DFT results

r²SCAN predicts that crystalline WAlC2 on amorphous ZrO2 with 7 O/nm² between them (remark: a learned potential made the glass) has a metal work function after separation from the dielectric of 5.536 eV. r2SCAN+rVV10 gives a Tl(0001) coating on Ta2C(01−12) a work of separation of 2.20 J/m^2, a work of adhesion (capped at twice the metal surface energy) of 0.94 J/m^2, a Young contact angle θY of 0 deg and an interfacial spacing d of 1.93 Å. r2SCAN with HSE06 band edges predicts that Os3W on an amorphous SiO2 substrate (remark: a learned potential made the glass; doubtful) has a Schottky barrier Φp of 4.723 eV. r2SCAN+rVV10 gives I23 Bi12GeO20(110) on Pm-3m RbGeI3(110) a work of separation of 0.27 J/m^2, a shortest nearest-neighbour distance across the interface of 2.78 Å and an interfacial dipole of -0.68 eV. a dielectric-dependent hybrid with spin–orbit coupling gives the interface of KTaO3 with LaSc0.75In0.25O3, coherently strained to (001)-oriented KTaO3 a valence-band offset (KTaO3 minus LaSc0.75In0.25O3) of -0.167 eV, a theoretical band gap of KTaO3 of 3.775 eV and a theoretical band gap of LaSc0.75In0.25O3 of 6.453 eV. r²SCAN gives a Ti5Si3/AlAs(110) Schottky contact a specific interfacial energy of 1.06 J/m^2. r2SCAN+rVV10 gives a film of VB(001) (Cmcm) on CaB2O4(001) (Pbcn) (remark: this method failed a lab check: work of separation) a work of separation of 1.28 J/m^2. r2SCAN+rVV10 predicts that a film of In(001) (I4/mmm) on PdSb2(100) (Pa-3) has a work of separation of 1.15 J/m^2, a shortest nearest-neighbour distance across the interface of 2.70 Å and a contact potential of -0.63 eV. r2SCAN+rVV10 with HSE06 band edges predicts that SnO2(100) (P42/mnm) grown on Bi2MgO6(100) (P42/mnm) has a valence-band offset (SnO2 minus Bi2MgO6) of 0.05 eV and a conduction-band offset (SnO2 minus Bi2MgO6) of 1.83 eV. r2SCAN+rVV10 with HSE06 band edges gives F-43m Li2AgSb(110) on F-43m BP(110) a valence-band offset (Li2AgSb minus BP) of 1.10 eV and a conduction-band offset (Li2AgSb minus BP) of -0.18 eV. r2SCAN+rVV10 with HSE06 band edges gives Cmcm TaB(001) on Fd-3m C(111) (remark: this method failed a lab check: a barrier's change between two metals on one substrate) a Schottky barrier Φn of 4.08 eV and a Schottky barrier Φp of 1.22 eV. r2SCAN+rVV10 with HSE06 band edges predicts that PbTi3O7(001) (P21/m) grown on Al5C3N(0001) (P63/mmc) has a valence-band offset (PbTi3O7 minus Al5C3N) of -1.54 eV and a conduction-band offset (PbTi3O7 minus Al5C3N) of -0.55 eV. r2SCAN+rVV10 with HSE06 band edges predicts that Fe2O3(0001) (R-3c) grown on CdSe(111)A (F-43m) has a valence-band offset (Fe2O3 minus CdSe) of -0.72 eV and a conduction-band offset (Fe2O3 minus CdSe) of 1.33 eV. r2SCAN+rVV10 predicts that a film of Al(111) (Fm-3m) on HfSe2(0001) (P-3m1) has a shortest nearest-neighbour distance across the interface of 2.95 Å and an interfacial dipole of -0.92 eV. r2SCAN with hybrid band edges gives a 4H-SiC channel with an amorphous Lu0.7Al0.3O1.5 dielectric (remark: a learned potential made the glass; this method failed a lab check: barrier for electrons) a conduction-band offset (Lu0.7Al0.3O1.5 minus 4H-SiC) of 0.571 eV. r2SCAN+rVV10 gives a film of LaRu2(111) (Fd-3m) on Pd2Si(11-21) (P-62m) a work of separation of 2.77 J/m^2, a shortest nearest-neighbour distance across the interface of 2.38 Å and a contact potential of -2.22 eV.